Simulation summary

1. ordered Ru3Al2Si0.5Ge0.5 [C2/m, No. 12]: TM reflectance R at λ = 589 nm 28.67 %, refractive index n (λ = 589 nm) 2.674, absorption index k at 589 nm 1.223, refractive index n (λ = 193 nm) 2.868, absorption index k at 193 nm 1.486
2. AlB2-type TaB2 [P6/mmm], +3% biaxial strain in the (10-10) plane: r2SCAN meta-GGA reflectance R at λ = 589 nm 71.44 %, refractive index n (λ = 589 nm) 1.974, absorption index k at 589 nm 4.336, refractive index n (λ = 193 nm) 2.207, absorption index k at 193 nm 2.010
3. Ga3Al3N5P [Pmm2], -0.5% uniaxial strain along [010]: GGA-PBEsol reflectance R at λ = 589 nm 18.76 %, refractive index n (λ = 589 nm) 2.524, absorption index k at 589 nm 0.102, refractive index n (λ = 193 nm) 2.482, absorption index k at 193 nm 1.942
4. In5GaAs3Sb3 [Pmm2, No. 25], biaxial ε∥ = +1.5%, (100) plane: r2SCAN meta-GGA reflectance R at λ = 589 nm 39.55 %, refractive index n (λ = 589 nm) 3.908, refractive index n (λ = 193 nm) 0.919, absorption index k at 193 nm 2.198
5. Mg6Rh2Pt [P-3m1], +2% biaxial strain in the (0001) plane: r2SCAN meta-GGA reflectance R at λ = 589 nm 53.77 %, refractive index n (λ = 589 nm) 2.256, absorption index k at 589 nm 2.986, absorption index k at 193 nm 1.585
6. CaBi2NbO6 [R3]: MS2 reflectance R at λ = 589 nm 15.42 %, refractive index n (λ = 589 nm) 2.174, absorption index k at 589 nm 0.455, refractive index n (λ = 193 nm) 1.846, absorption index k at 193 nm 1.778
7. GaSb3S3Te3 [Pm, No. 6]: MS-B86bl reflectance R at λ = 589 nm 55.43 %, refractive index n (λ = 589 nm) 4.538, absorption index k at 589 nm 3.172, refractive index n (λ = 193 nm) 1.223, absorption index k at 193 nm 1.741
8. Ba4WSnO8 [P4/mmm, No. 123]: GGA-PBEsol reflectance R at λ = 589 nm 8.603 %, refractive index n (λ = 589 nm) 1.818, absorption index k at 589 nm 0.123, refractive index n (λ = 193 nm) 2.314, absorption index k at 193 nm 0.833
9. Ru2BiO6 [P-31m, No. 162], biaxial ε∥ = +1%, (0001) plane: LAK reflectance R at λ = 589 nm 16.23 %, refractive index n (λ = 589 nm) 2.094, absorption index k at 589 nm 0.653, refractive index n (λ = 193 nm) 2.301, absorption index k at 193 nm 1.745
10. LaScAl2O6 [P-3m1], +1.5% uniaxial strain along [11-20], other dimensions held: G0W0+BSE reflectance R at λ = 589 nm 11.97 %, refractive index n (λ = 589 nm) 2.058
11. HfZr3O8 [I-42m], +0.75% biaxial strain in the (100) plane: HSE06 hybrid DFT reflectance R at λ = 589 nm 13.63 %, refractive index n (λ = 589 nm) 2.171, absorption index k at 589 nm 0.000, refractive index n (λ = 193 nm) 2.982
12. ordered Rb0.5K0.5AgCl3 [P-1, No. 2]: rSCAN reflectance R at λ = 589 nm 7.522 %, refractive index n (λ = 589 nm) 1.410, absorption index k at 589 nm 0.539, refractive index n (λ = 193 nm) 1.893, absorption index k at 193 nm 0.221
13. tetragonal SrSnO3 [I4/mcm], -3.6% uniaxial strain along [110]: HSE06+BSE reflectance R at λ = 589 nm 11.51 %, refractive index n (λ = 589 nm) 2.027
14. Sc9In2GaN3 [P-3m1, No. 164]: r2SCAN meta-GGA reflectance R at λ = 589 nm 45.24 %, refractive index n (λ = 589 nm) 3.276, absorption index k at 589 nm 2.376, refractive index n (λ = 193 nm) 1.204, absorption index k at 193 nm 2.055
15. Cs2Cu2SnTe4 [C222]: B1WC reflectance R at λ = 589 nm 23.23 %, refractive index n (λ = 589 nm) 2.737, refractive index n (λ = 193 nm) 2.030, absorption index k at 193 nm 1.858
16. NbCo [P2/m, No. 10]: r2SCAN meta-GGA reflectance R at λ = 589 nm 60.16 %, refractive index n (λ = 589 nm) 3.603, absorption index k at 589 nm 3.871, refractive index n (λ = 193 nm) 0.911, absorption index k at 193 nm 2.747
17. Ir4CoAl5 [P4/mmm], +1.2% biaxial strain in the (001) plane: r2SCAN meta-GGA reflectance R at λ = 589 nm 48.84 %, refractive index n (λ = 589 nm) 2.875, absorption index k at 589 nm 2.732, refractive index n (λ = 193 nm) 2.385, absorption index k at 193 nm 1.332
18. CuPt-ordered In0.5Ga0.5As: GGA-PBEsol reflectance R at λ = 589 nm 41.13 %, refractive index n (λ = 589 nm) 3.809, absorption index k at 589 nm 1.660, refractive index n (λ = 193 nm) 0.995, absorption index k at 193 nm 2.399
19. Au5AgP [P4/mmm, No. 123]: DFT-LDA reflectance R at λ = 589 nm 65.42 %, refractive index n (λ = 589 nm) 1.843, absorption index k at 589 nm 3.639, refractive index n (λ = 193 nm) 1.454, absorption index k at 193 nm 1.659
20. NdRh6Ge4 [P-6m2, No. 187], at 12 GPa: GGA-PBEsol reflectance R at λ = 589 nm 53.03 %, refractive index n (λ = 589 nm) 3.475, absorption index k at 589 nm 3.094, refractive index n (λ = 193 nm) 1.942, absorption index k at 193 nm 1.993
21. zinc-blende MgSe [F-43m], -1.5% biaxial strain in the (001) plane: HSE06+BSE reflectance R at λ = 589 nm 17.57 %, refractive index n (λ = 589 nm) 2.444 [expt.: unstrained MgSe (phase not stated): refractive index = 2.42 (at 589 nm)]
22. MoCuAl2 [P4/mmm], -1.2% biaxial strain in the (100) plane: GGA-PBEsol reflectance R at λ = 589 nm 48.22 %, refractive index n (λ = 589 nm) 3.229, absorption index k at 589 nm 2.657, refractive index n (λ = 193 nm) 2.051, absorption index k at 193 nm 2.544
23. Al4B2N2As3P [P1, No. 1], at 15 GPa: GGA-PBEsol reflectance R at λ = 589 nm 32.43 %, refractive index n (λ = 589 nm) 3.622, absorption index k at 589 nm 0.277, refractive index n (λ = 193 nm) 2.144, absorption index k at 193 nm 2.661
24. TaTi3C2Ge2 [Pmm2, No. 25], uniaxially strained by +1.6% along [001]: GGA-PBEsol reflectance R at λ = 589 nm 48.98 %, refractive index n (λ = 589 nm) 3.823, absorption index k at 589 nm 2.591, refractive index n (λ = 193 nm) 1.544, absorption index k at 193 nm 2.533